When RhMoV2 (Cmcm) is calculated with r2SCAN meta-GGA, the CIE 1976 lightness is 84, the CIELAB a* (+ red, − green) is 1, the b* is 3 and the CIELAB chroma C* is 3.

We ran r2SCAN meta-GGA on SrCu3Ga (Imma) and found that its CIE 1976 lightness is 84, its CIELAB a* (+ red, − green) is 3, its b* is 7 and its CIELAB chroma C* is 7.

We ran r2SCAN meta-GGA on Zn6AuPt5 (Cmmm) and found that its CIE 1976 lightness is 79, its CIELAB a* (+ red, − green) is 1, its b* is 7 and its CIELAB chroma C* is 7.

When Zn5Ni6Nb (P2/m) is calculated with r2SCAN meta-GGA, the CIE 1976 lightness is 81, the CIELAB a* (+ red, − green) is 0.00, the b* is 4 and the CIELAB chroma C* is 4.

We ran r2SCAN meta-GGA on AlZn2PtY4 (R-3m) and found that its CIE 1976 lightness is 75, its CIELAB a* (+ red, − green) is 1, its b* is -1 and its CIELAB chroma C* is 2.

When Cu6CaSb2 (P4/mmm) is calculated with r2SCAN meta-GGA, the CIE 1976 lightness is 77, the CIELAB a* (+ red, − green) is 3, the b* is 10 and the CIELAB chroma C* is 11.

When Mo6V5Zr (Immm) is calculated with r2SCAN meta-GGA, the CIE 1976 lightness is 82, the CIELAB a* (+ red, − green) is -1, the b* is 3 and the CIELAB chroma C* is 4.

We ran r2SCAN meta-GGA on Ag7MgSr2 (P-4m2) and found that its CIE 1976 lightness is 90, its CIELAB a* (+ red, − green) is -2, its b* is 4 and its CIELAB chroma C* is 5.

We ran r2SCAN meta-GGA on Mo6NdSe8 (R-3) and found that its CIE 1976 lightness is 71, its CIELAB a* (+ red, − green) is 1, its b* is -1 and its CIELAB chroma C* is 1.

We ran r2SCAN meta-GGA on Ca3Mg2In9 (Immm) and found that its CIE 1976 lightness is 86, its CIELAB a* (+ red, − green) is -1, its b* is -2 and its CIELAB chroma C* is 2.

When Sc6Ni16Al7 (Fm-3m) is calculated with r2SCAN meta-GGA, the CIE 1976 lightness is 79, the CIELAB a* (+ red, − green) is 2, the b* is 4 and the CIELAB chroma C* is 5.

When Ir4Mg (I4/m) is calculated with r2SCAN meta-GGA, the CIE 1976 lightness is 86, the CIELAB a* (+ red, − green) is 0.00, the b* is -2 and the CIELAB chroma C* is 2.